{"formula": "cubic AlFeRhTi", "sg": "No. 216", "xc": "r²SCAN", "bulk modulus [GPa]": 212}
{"formula": "trigonal Eu₃Nb₂O₉Zn", "sg": "No. 164", "xc": "HSE", "theoretical least direct gap [eV]": 1.60}
{"formula": "orthorhombic As₂SbSn₃", "sg": "No. 42", "xc": "r2SCAN+rVV10", "remark": "metallic, and in good metals electrons carry most of the heat", "bulk over shear modulus": 1.91, "longitudinal sound speed [km/s]": 3.79, "transverse sound speed [km/s]": 2.11, "mean sound speed [km/s]": 2.35, "Debye temperature [K]": 235, "minimum lattice thermal conductivity [W/(m K)]": 0.50}
{"formula": "In2ZrBr6", "sg": "P4/mnc", "xc": "r2SCAN+rVV10", "hole mass (in the ab plane) [m_e]": 1.2, "hole mass (along c) [m_e]": 1.0}
{"formula": "NdCoH6", "sg": "R-3m", "xc": "r²SCAN", "electron mass (in the ab plane) [m_e]": 0.66, "electron mass (along c) [m_e]": 0.69}
{"formula": "rhombohedral AgRb₂S₈Sn₃", "sg": "No. 160", "xc": "r2SCAN+rVV10", "sizes of spin moments (with spin-orbit coupling, Ag) [μB]": 0.25}
{"formula": "Ca2MgRuO6", "sg": "C2/m", "xc": "r²SCAN", "log moment slope with log volume": 0.07, "hydrostatic bulk modulus [GPa]": 145}
{"formula": "hexagonal Br₃CsMg", "sg": "No. 194", "xc": "r2SCAN+rVV10 shifted to the HSE06 gap", "refractive index at long wavelengths": 1.78, "electronic permittivity": 3.16, "refractive index at 589 nm": 1.81, "birefringence at long wavelengths": 0.003, "birefringence at 589 nm": 0.002, "Abbe number": 38}